Compound & Symmetry & System & Method & Remark & Pair interaction energy (negative = attractive) [eV] \\
\hline
In$_{2}$Ag$_{4}$B$_{2}$PSe$_{7}$ & P1 & near configuration & hybrid DFT (HSE06) & doubtful: it includes the strain energy of another functional's geometry & -0.012 \\
Ni$_{7}$MnMg$_{4}$ & Cmm2 & near configuration & hybrid DFT (HSE06) & doubtful: it includes the strain energy of another functional's geometry & 2.429 \\
In$_{2}$Cu$_{7}$FeMg$_{2}$ & Cmm2 & near configuration & hybrid DFT (HSE06) & doubtful: it includes the strain energy of another functional's geometry & -0.063 \\
Zr6V5BiC2 & R3m & middle pair & DFT (PBEsol) & doubtful: the reference from which the result counts may be unsound & 0.024 \\
FeIn$_{7}$P$_{8}$ & Fmm2 & near configuration & DFT (PBEsol) & doubtful: the cells may be in different spin or electronic states, so their differences needn't come from the stated change & -0.442 \\
Ga$_{4}$Ba$_{2}$PSe$_{7}$ & P2 & dopants on mutually distant sites & HISS & doubtful: it includes the strain energy of another functional's geometry & -0.004 \\
NaHg5S6 & P1 & far pair & r²SCAN+rVV10 & doubtful: the cell, or its vacuum, may be too small for this result & -0.258 \\
Ga$_{9}$Ag$_{3}$Au$_{10}$In$_{2}$La$_{6}$ & C2 & middle pair & PET-MAD-S 1.6 (machine-learned potential) & doubtful & 0.078 \\
Ta15Sc2Nb13C15 & Cm & far pair & hybrid DFT (HSE06) & doubtful: it includes the strain energy of another functional's geometry & -0.030 \\
Bi$_{2}$LaBa$_{7}$Se$_{4}$ & P1 & middle pair & WC & doubtful: it includes the strain energy of another functional's geometry & -0.051 \\
Cu$_{5}$FeAg$_{10}$ & P4mm & middle pair & SevenNet-0 (machine-learned potential) & - & -0.006 \\
Al$_{9}$In$_{2}$GeAs$_{2}$Sb$_{10}$ & Cm & dopants on mutually distant sites & DFT (PBEsol) & - & 0.150 \\
B24AuSi7 & P1 & middle pair & CHGNet 0.3.0 (machine-learned potential) & doubtful: the cell isn't fully relaxed & -0.189 \\
Ru$_{4}$SeCl$_{9}$Br$_{2}$ & Cm & near configuration & MACE-MPA-0 (machine-learned potential) & doubtful: it includes the strain energy of another functional's geometry & -0.101 \\
ZrW6B7 & P-1 & close pair & r²SCAN+SOC & doubtful: it includes the strain energy of another functional's geometry & 0.086 \\
Zn$_{4}$Mg$_{2}$S$_{5}$N & Cm & near configuration & hybrid DFT (HSE06) & doubtful: it includes the strain energy of another functional's geometry & 0.019 \\